Within GGA-PBEsol, KHS (P21/m) (-1.2% biaxial strain in the (001) plane) is found to have a total energy per atom referenced to zero strain of 0.839 meV atom⁻¹ and a ⟨σ∥⟩ (tension positive) of -0.518 GPa.